According to BEEF-vdW on rescaled rev-vdW-DF2 geometries, Br in place of one Ti atom 3.1 Å below the Si/Ti-terminated TiSi(210) surface (axes b < c < a, Br relaxes off the site) (remark: the same calculation in rev-vdW-DF2 missed its lab check on pure metals) has a substitution energy (Br taken from gaseous HBr minus ½ H2, Ti returned to solid Ti) of 5.02 eV and a segregation energy (from the like site 5.1 Å deep, negative if this site is favored) of -1.10 eV.